Hf2Fe5B4 (Fmmm)
functional: DFT (r2SCAN)
nearest-neighbour Fe–B distance: 1.96 Å
nearest-neighbour Hf–B distance: 2.61 Å

RhCu8 (I4/mmm)
functional: DFT (r2SCAN)
principal EFG component V<sub>zz</sub> at the Rh site: 0.92 ×10²¹ V/m²
electric field gradient asymmetry η at the rhodium nucleus: 0.00

Rh<sub>4</sub>ScGe<sub>6</sub> (I-42m, No. 121)
functional: DFT (r2SCAN)
CIE 1976 lightness: 75
CIELAB a*: -1
CIELAB b*: 0.00
metric chroma C*<sub>ab</sub>: 1

C<sub>4</sub>H<sub>7</sub>KO<sub>6</sub> (Cc, No. 9)
functional: r2SCAN with spin–orbit coupling
spin splitting of the valence band: 2 meV
conduction-band spin splitting Δ<sub>c</sub>: 0.00 meV